Simulation summary

Formula; Space group; Theory; Remark; CBM effective mass [m_0]
Ti2Ir2BiSb; P-4m2; DFT-PBEsol; doubtful; 0.68
Sr4GeS5; I4; r²SCAN+rVV10; -; 0.45
triclinic Al₃GaS₂Te₄; P1, triclinic; optB88-vdW; -; 0.37
trigonal AlSe₃Sn; P3̄1m, trigonal; rMS-RPBEl; -; 0.15
CsRbNa2S2; P4mm; DFT-PBEsol; -; 0.28
As2S2Se; R-3m; DFT (LDA); -; 0.16
tetragonal BrLaO₂Pb; I4mm, tetragonal; TASK; -; 0.53
orthorhombic CdMgO₂; Pmmn, orthorhombic; DFT (r2SCAN); -; 0.25
In4O4I3Br; Cm; r²SCAN+D3(BJ)-ATM; -; 0.22
rhombohedral Pb₃Se₂SnTe₂; R3m, rhombohedral; r²SCAN+rVV10; -; 0.14
orthorhombic BaHf₂O₆Sr; Imm2, orthorhombic; LMBJ; -; 0.68
Be3ZnSeTe3; Pm; hybrid DFT (HSE06); -; 0.30
cubic Cs₂F₆Ge; Fm3̄m, cubic; DFT-PBEsol; -; 0.64
monoclinic Cl₂La₂OS₃Sr₂; Pm, monoclinic; DFT-PBEsol; doubtful; 2.13
tetragonal CsKSe; P4/nmm, tetragonal; MVS; -; 0.32
rhombohedral CsK₂P₂RbZn; R3m, rhombohedral; DFT (LDA); -; 0.29
tetragonal BrCsLi₂Te; I4mm, tetragonal; DFT (LDA); doubtful; 0.34
tetragonal AlBGa₂Sb₄; P4̄2m, tetragonal; hybrid DFT (HSE06); -; 0.19
rhombohedral HfPt₂S₆; R3̄, rhombohedral; optB86b-vdW; -; 0.81
tetragonal GaI₄Li₃; I4/mmm, tetragonal; DFT-PBEsol; -; 0.22
tetragonal Ba₃Cu₂O₅Sc₂Te₂; I4/mmm, tetragonal; DFT (LDA); -; 0.34
CaCd2Zn2S5; R3m; optB88-vdW; -; 0.16
tetragonal Al₂As₂GaP; I4̄m2, tetragonal; DFT-PBEsol; doubtful; 0.34
orthorhombic AlAsGa₂P₂; Imm2, orthorhombic; DFT-PBEsol; doubtful; 0.35
orthorhombic GaInSe₄Sr; I222, orthorhombic; r²SCAN+D4; doubtful; 0.37
trigonal Cl₆GeScTl; P312, trigonal; DFT (LDA); doubtful; 2.67
monoclinic Cu₃KO₂; P2, monoclinic; r²SCAN+rVV10; -; 1.18
tetragonal AlCu₂GaTe₄; I4̄, tetragonal; MS-B86bl; doubtful; 0.21
InGaAlAs3; Cm; AM05; -; 0.04
tetragonal AlIn₂N₄Sc; I4̄, tetragonal; DFT-PBEsol; -; 0.32
monoclinic Mo₄SSe₆Te; Cm, monoclinic; HSE06+D3(BJ); doubtful; 0.45
trigonal Mg₅P₄Sr; P3̄m1, trigonal; DFT (LDA); -; 0.47